First-principles data

crystal  symmetry  system  method  remark  result
monoclinic Ga1 In1 O4 Zn1  No. 10  complex of aluminum incorporated on the gallium sublattice and a gallium vacancy (Al_Ga–V_Ga), with its cations ordered, net spin 1 μB at charge 0 and 0 μB at charge -1  HSE06 + one-dimensional multiphonon theory  one charge is never the lowest (negative U); the carrier changes its orbital on the way; from an extrapolated curve; other routes probably dominate; such values missed their lab check badly, and real capture can be far faster  σp (direct multiphonon, 300 K, q = -1) 4.1e-15 cm²; σp (direct multiphonon, 150 K, q = -1) 6.1e-15 cm²; σp (direct multiphonon, 450 K, q = -1) 3.1e-15 cm²; hole capture coefficient Cp at 300 K by direct multiphonon capture, initial charge state -1 3.3e-08 cm³/s; activation energy of the hole capture cross section near 300 K for charge state -1 -0.02 eV
RuSi  Pm-3m  in uniaxial strain normal to (110), lateral lattice held  r2SCAN  -  true tensile stress at 1.2% strain 4.76 GPa; true tensile stress at 3% strain 11.2 GPa; true tensile stress at 6% strain 20.2 GPa
Mo  No. 229  periodically ordered alloy containing 1 Au_Mo per 16 Mo lattice sites, neutral Mo15Au cell of symmetry Pm-3m  r2SCAN  -  average lattice constant a (per host unit cell) 3.159 angstrom
α-cristobalite SiO2(101) with 4.9 single silanols per nm²  -  band of the Mo-O stretch of O bonded to Mo and Si (mixed with the Si-O stretch of O bonded to Mo and Si; one mode per cell) at the reacting site before the step O-MoCl4* + N2H4 → O-MoCl3(NHNH2)* + HCl (earlier: MoCl5 binds at O-H and loses Cl as HCl), 1.6 nm² cell  PBEsol  such values missed their lab check in r2SCAN+rVV10  ω_harm 953 cm^-1
ferroelectric orthorhombic HfO2  -  complex of carbon incorporated on the oxygen sublattice and lanthanum incorporated on the hafnium sublattice (C_O–La_Hf), charge +1, at a 4-fold site of O, C1 symmetry  r2SCAN  -  mean separation of the defect's carbon atom from 2 neighbouring oxygen atoms 1.506 angstrom; total spin magnetic moment 0 μB
a-InGaO (In:Ga = 1:2)  -  Ga atom (bonded to 4 O; 3.48 Å from the defect) at an O vacancy (charge +2; the missing O was bonded to 1 In and 3 Ga; nearest metals Ga at 1.8 Å, Ga at 2.3 Å, In at 2.8 Å, Ga at 3.2 Å and Ga at 3.5 Å)  LAK on r2SCAN geometries  such values missed their lab check; a learned potential made the glass  ⁷¹Ga quadrupole coupling constant (C_Q) -12.6 MHz
otherwise H-covered diamond(110)  -  reaction NH2* → NH* + H* (decomposition of an adsorbed fragment; the group's H moves to a surface C atom that is bonded to its site) at two bonded surface atoms (C-NH2 and bare C), 1.07 nm² cell  rev-vdW-DF2//r2SCAN+rVV10  not checked against measurements  reaction energy -0.01 eV
rhombohedral Bi3 Sb1 Te6  No. 166  molybdenum interstitial defect (Mo_i), an ordered alloy, with the pure elements as reservoirs  HSE06  a lower state may be missing; a hybrid suits this metal reservoir poorly; not checked against measurements  formation energy for EF in the middle of the band gap 1.45 eV; defect charge state q (EF at midgap) 3 e; E_f(q = +3, EF = E_VBM) 0.37 eV; E_f(q = +2, EF = E_VBM) 0.90 eV; E_f(q = +1, EF = E_VBM) 1.54 eV; E_f(q = 0, EF = E_VBM) 2.26 eV
reaction AlH3* + NiCl2* → AlH3Cl* + NiCl* on the Al-terminated Ni2Al3(10-11) surface  -  -  harmonic transition-state theory on RPBE//rev-vdW-DF2  -  log10 of the forward reaction rate per site in s⁻¹ at unit coverages and 200 °C 6.6; log10 of the forward reaction rate per site in s⁻¹ at unit coverages and 300 °C 7.7; log10 of the forward reaction rate per site in s⁻¹ at unit coverages and 400 °C 8.5; log10 of the site-normalized backward rate constant in s⁻¹ at unit coverages, 300 °C 6.4
MgZn7Se8  F-43m  Si on Zn's site, an ordered alloy, on the 24g site with 4 Se neighbours at a mean 2.46 Å  r2SCAN  -  number of singly occupied orbitals in the +2 charge state 0.0; number of singly occupied orbitals in the +1 charge state 1; number of singly occupied orbitals in the 0 charge state 0.0
amorphous In-Ga-Zn-O (In:Ga:Zn = 10:1:1)  -  H atom (of a hydroxyl; nearest O at 0.996 and 1.77 Å; its O has Ga at 1.86 Å (which has 5 O), In at 2.24 Å (6 O)) at interstitial H (charge +1; as a hydroxyl; nearest metals Ga at 2.4 Å, In at 2.6 Å, In at 2.8 Å, In at 2.9 Å and Zn at 3.2 Å)  r2SCAN  such values missed their lab check, which had only other elements; a learned potential made the glass; includes a lasting rearrangement of the glass  NQCC C_Q for ²H 0.202 MHz; η (EFG) 0.07
perovskite BaZrO3 with 1 Ca substituting for Zr and 1 O vacancy per 8 formula units  -  lowest arrangement found, stress-free, space group Pm  r2SCAN+rVV10  not checked against measurements  mean distance between barium and its coordinating neighbours 2.944 angstrom; shortest Ba–X bond (X = any bonded atom) 2.732 angstrom; ECN of Ba 10.9; maximum atomic displacement of Ba relative to its ideal position 0.09 angstrom; mean distance between zirconium and its coordinating neighbours 2.092 angstrom; shortest Zr–X bond (X = any bonded atom) 1.891 angstrom
bare Cu(100)  -  ordered monolayer of the carboxylic acid C8H8O2 (R-COOH → RCOO* + ½ H2, R = benzyl), 3.94 molecules per nm², 2 per cell  rev-vdW-DF2  -  number of adsorbate–surface bonds averaged over the molecules 3 per molecule; average O(molecule)–Cu(surface) bond distance 2.09 angstrom
perovskite-type KTaO3 in which niobium replaces 1 of the tantalum atoms in 8 formula units  -  stress-free, space group R3m  HSE06 on r2SCAN+rVV10 geometries  not checked against measurements  computed band gap 3.5 eV
pristine (100)-oriented Si0.5Ge0.5 surface with p(2×2)-ordered asymmetric dimers  -  one impact of a neutral 15 eV Ar atom, incident along the normal, aimed at a point 0.1 Å from the middle of the widest gap between the top atoms, on a line that passes 0.51 Å from Ge 2.9 Å below the top and 1.52 Å from Ge 4.3 Å below the top, slab at 0 K, depths below the host's highest atom, negative above it  r2SCAN molecular dynamics  one trajectory, not a mean  rise in potential energy 227.3 fs into the simulation 5.50 eV; rise in potential energy 311.3 fs into the simulation 3.20 eV
oxidative addition reaction Pt(CH2CHCH2)2 + SiH4 → PtH(CH2CHCH2)2(SiH3) in the gas phase  -  -  r2SCAN-D4//ωB97X-D3(BJ)  the same calculation in ωB97M-V missed its lab check on transition metals' reaction enthalpies  H(products) − H(reactants) at 298 K -24.2 kJ/mol